DFT results

Formula; Case; Functional; Mean internuclear distance r of the bonds taking part in the stretch [Å]; Longitudinal Cartesian force constant between the bonded atoms [eV/Å²]; H···O H-bond distance [Å]
α-cristobalite SiO₂(101) with a single-silanol density of 4.9 nm⁻²; band of the O-H stretch of hydrogen-bonded OH bonded to Hf and Si (one mode per cell) at the reacting site before the step O-HfBr3* + H → O-HfBr2* + HBr (earlier: HfBr4 binds at O-H and loses Br as HBr), 1.6 nm² per periodic cell; r2SCAN+rVV10; 0.979; 42.4; 2.11